DFT results

We ran DFT (r2SCAN) on a dilute Cd solute in AlB2-type NbB2 [P6/mmm] and found that its heat of solution of Cd is 3.25 eV, its heat of solution of Cd at saturation is 3.25 eV and its change of volume by one atom of Cd is 4.1 Å³.